DFT results

| compound | space group | case | functional | remark | electronic density of states near the Fermi level (within about 0.4 eV) [states/eV per atom] |
|---|---|---|---|---|---|
| Pt4SSe4Te3 | P1 | Bi(Se) (site 4 of 4), 1 in 8 | HSE06 | doubtful: the average over energy may be far from the value at the Fermi level itself, and can even change the other way | 0.193 |